Compound & Space group & Method & Result \\
\hline
TiVInC & P-3m1 & r2SCAN meta-GGA & mean atomic volume 14.1 Å³/atom \\
BaIr6Al12 & R-3m & r2SCAN meta-GGA & unscreened intraband plasma energy 3.36 eV; lowest principal unscreened plasma frequency 3.07 eV; lowest plasmon energy ħω_pl 16.57 eV; solar absorptivity of the opaque material 49 %; visible light transmission (VLT) through a 10 nm film 33 %; width of the energy range where the principal components of Re ε differ in sign 0.00 eV \\
Cu2SnCl6 & R-3 & r2SCAN with spin–orbit coupling & spin-splitting energy ΔE (VB) 0.00 meV; coefficient α of the SOC-induced valence-band spin splitting 0.00 eV Å; spin splitting of the conduction band 0.00 meV; spin-splitting coefficient α for conduction electrons 0.00 eV Å \\
Hf4Ru7Si6 & Im-3m & r2SCAN meta-GGA & ΔH_f -0.81 eV per atom \\
Yb7Co4InGe12 & P4/m & r2SCAN meta-GGA & number of 5s electrons per indium atom in filled states 0.9; normalized first moment of the occupied In 5s projected density of states about E_F -5.83 eV; number of 5p electrons per indium atom in filled states 1.9; normalized first moment of the occupied In 5p projected density of states about E_F -2.67 eV; number of 4s electrons per germanium atom in filled states 1.3; normalized first moment of the occupied Ge 4s projected density of states about E_F -8.68 eV \\
Na2Tl2OBr2 & I4/mmm & HSE06 hybrid DFT & calculated band gap 3.15 eV \\
MgIn2Se4 & I-42m & r2SCAN+rVV10 & convex hull distance ΔE_hull 13 meV per atom; cohesion energy 3.46 eV per atom; density 4.82 g cm⁻³ \\
ordered In0.25Ga0.75Se & P63mc & r2SCAN with spin–orbit coupling & r²SCAN energy gap with spin-orbit interaction 1.15 eV \\
SrSe3 & Aea2 & r2SCAN+rVV10 & splitting of the top two valence bands 0.91 eV \\
Cd2Si(P2O7)2 & C2/c & r2SCAN meta-GGA & mean Cd Bader volume 14.2 Å^3; mean Si Bader volume 2.7 Å^3; mean P Bader volume 2.8 Å^3; mean O Bader volume 16.3 Å^3 \\
NbHTeS & R3m & HSE06 hybrid DFT & calculated minimum direct band gap 2.20 eV; calculated fundamental gap including spin–orbit effects 1.49 eV; calculated SOC-corrected minimum direct gap 2.11 eV \\
C7H7NO4S & P21/c & r2SCAN+rVV10 & mean C Bader volume 10.3 Å^3; mean H Bader volume 5.7 Å^3; mean O Bader volume 16.8 Å^3; mean N Bader volume 7.0 Å^3; mean S Bader volume 6.8 Å^3 \\